Calculated properties

When tetragonal Ga2Ru2YC (P4/mmm) is calculated with HSE06, the bulk modulus is 177 GPa.